First-principles data

Compound, Symmetry, Case, Theory, Remark, Result
dissociative electron attachment to gas-phase GaH3(AsH3) yielding H⁻ and GaH2(AsH3), -, -, PBE0-D3(BJ)//ωB97X-D3(BJ), not checked against measurements, thermochemical threshold energy at 0 K 2.71 eV
Ni3Sn-type La3Al, P63/mmc, r2SCAN structure, LAK + Boltzmann transport with a constant mean free path, not checked against measurements, "transverse orbital magnetoresistance Δρ/ρ (averaged over three axes, with field times mean free path at 100 T nm) 2.9 %; transverse orbital magnetoresistance Δρ/ρ (averaged over three axes, with field times mean free path at 1000 T nm) 52 %; longitudinal orbital magnetoresistance Δρ/ρ (averaged over three axes, with field times mean free path at 100 T nm) 1.3 %; longitudinal orbital magnetoresistance Δρ/ρ (averaged over three axes, with field times mean free path at 1000 T nm) 17 %"
SiO2 on the polar faces of 4H-SiC (model 4), -, "C atom (bonded to 3 C at 1.63 to 1.64 Å and 1 Cl at 1.79 Å; bonded to the added Cl; 0.9 Å into the 4H-SiC from the interface at the Si face (0001) of 4H-SiC) at a C dangling bond (backed by three C, a C on a Si site of the top layer) with added Cl (charge 0; at the interface at the Si face (0001) of 4H-SiC) in a stack", hybrid DFT (HSE06), one small model of the interface, intrinsic-atomic-orbital (IAO) charge of C (ground state) 0.09 e
"Cl-terminated Si(100)-(2×1), one Cl per surface dimer atom", -, "Si2H6 adsorbed, 1.18 nm² supercell", r²SCAN+rVV10, "a lower, reacted state exists", shortest distance from the molecule's Si to the surface's Cl 3.67 Å
encounter complex of RhCl(CO)2 and CH3CH(CH3)OH in the gas-phase protolysis yielding Rh(CH3CH(CH3)O)(CO)2 and HCl, -, singlet spin state, ωB97X-D3(BJ), -, H-Cl distance (bond that the reaction forms) 2.30 Å; H-Cl Mayer bond order (bond that the reaction forms) 0.09
adsorbed TiCl4 on a bare monoclinic HfO2 (001) surface, -, "adsorbed as the whole molecule, 0.95 per square nanometre", HSE06-D3//r²SCAN+rVV10, "not checked against measurements; the surface is metastable, as it has a lower form; at best metastable, as a reacted form is lower in r2SCAN+rVV10", adsorption energy (negative if bound) -3.27 eV
Ni12P5, I4/m, r2SCAN structure, HSE06 + Boltzmann transport with a constant mean free path, the same calculation in r2SCAN missed its lab check, ordinary weak-field Hall coefficient at 295 K (negative if electron-like) (field along a) -0.119 ×10⁻¹⁰ m³/C; ordinary weak-field Hall coefficient at 295 K (negative if electron-like) (field along c) 0.840 ×10⁻¹⁰ m³/C; ordinary weak-field Hall coefficient at 295 K (negative if electron-like) (averaged over directions) 0.201 ×10⁻¹⁰ m³/C
"thermal ALD of Ir on Ir(111) from IrCl3, then chd", -, "doses: 10 Pa for 2 s then 100 Pa for 10 s, with 5 s purges, chd: 1,3-cyclohexadiene", a mean-field microkinetic model on RPBE//rev-vdW-DF2 (worse than guessing on published processes), "this model missed its lab check; unlimited, CVD-like growth from an endless supply of gas", net Ir growth per cycle (200 °C) 0.39 atoms/nm²; net Ir growth per cycle (300 °C) 20 atoms/nm²; net Ir growth per cycle (400 °C) 960 atoms/nm²
t-ZrO2:Cd (P42/nmc) with 6.25% Cd on the cation sublattice and 3.12% charge-compensating V_O on the O sublattice, -, "zero external stress, random alloy modelled by one Zr30Cd2O62 SQS", r²SCAN+rVV10, -, mean Bader charge of Cd 1.36 e; mean Bader charge of Zr 2.69 e; mean Bader charge of O -1.35 e
the gas-phase reaction Ta(NEt)Et3 → Ta(NEt)HEt2 + C2H4, -, -, ωB97M-V//PBE0-D3(BJ), not checked against measurements, reaction enthalpy at 298 K 119.2 kJ/mol; Gibbs energy of reaction at 298 K and 1 bar 78 kJ/mol; Gibbs energy of reaction at 500 K and 1 bar 48 kJ/mol; Gibbs energy of reaction at 700 K and 1 bar 17 kJ/mol
SiH4 on an amorphous Ta2O5 film surface with [OH] = 4.7 nm⁻², -, "adsorbed as the whole molecule, 0.79 per square nanometre", ωB97M-V//r²SCAN+rVV10, "not checked against measurements; one small patch, and a learned potential made the glass; the surface is metastable, as it has a lower form", adsorption energy (negative if bound) -0.44 eV
gas-phase reaction RhCl(PF3)2 → RhCl(PF3) + PF3, -, -, a collision-limit estimate on r²SCAN-D4//PBE0-D3(BJ) with Lindemann falloff, not checked against measurements; spin-orbit coupling is treated only roughly; a ground state's spin is unsure; the products need a change of spin, "log10 of an upper bound on the rate constant in s⁻¹ (300 °C, in 100 Pa of N2) -0.9"
zirconium trialuminide, #139, "substitutional titanium on the aluminum site, Al 4c site, D0_23 structure", RPBE, not checked against measurements; it's magnetic in only some functionals, "formation energy relative to that of Ti's most stable site (extreme Al-rich limit, where a native defect costs no energy) 3.30 eV; formation energy relative to that of Ti's most stable site (extreme Zr-rich limit, where a native defect costs no energy) 0.71 eV; formation energy relative to that of Ti's most stable site (chemical potentials midway between their two extremes) 1.67 eV"
clean Mo(110) vs. amorphous Ta2O5 with 4.7 OH/nm², -, "initial uptake of MoCl5 after the inhibitor pyridine (100 Pa; a full layer wherever it stays), partial pressure of the precursor: 10 Pa", transition-state theory on optB88-vdW//r²SCAN+rVV10 (no better than guessing on published processes), "r2SCAN+rVV10 missed its lab check on sticking probabilities; first steps on ideal surfaces, not a film's selectivity; one patch of a glass that a learned potential made; the limits are for a further step that takes 1 s or no time; the slab has a lower form; this approach missed its lab check on selectivity; uptake on Mo(110) may be too high; uptake on Ta2O5 may be too high", lower limit of log10 of the uptake rate on Mo(110) over that on Ta2O5 (400 °C) -6.7; lower limit of log10 of the uptake rate on Mo(110) over that on Ta2O5 (550 °C) -8.7; upper limit of log10 of the uptake rate on Mo(110) over that on Ta2O5 (400 °C) 0.0; upper limit of log10 of the uptake rate on Mo(110) over that on Ta2O5 (550 °C) 0.0
WOBr2 adsorbed on the W(110) surface, -, -, r²SCAN+rVV10//rev-vdW-DF2, "the same calculation in rev-vdW-DF2 missed its lab check on binding energies; some starts fell apart, so it may be short-lived", harmonic free energy of adsorption at 10 Pa (200 °C) -4.13 eV; harmonic free energy of adsorption at 10 Pa (300 °C) -3.83 eV; harmonic free energy of adsorption at 10 Pa (400 °C) -3.53 eV
sinoite (disilicon dinitride oxide), -, substitutional platinum on the silicon site, DFT (r2SCAN), -, "distance from the Pt atom to its nearest neighbour, O (charge +2) 1.85 Å; displacement of the Pt atom from the lattice site (charge +2) 0.22 Å; distance from the Pt atom to its nearest neighbour, O (charge +1) 1.91 Å; displacement of the Pt atom from the lattice site (charge +1) 0.29 Å; distance from the Pt atom to its nearest neighbour, N (charge 0) 1.98 Å; displacement of the Pt atom from the lattice site (charge 0) 0.38 Å"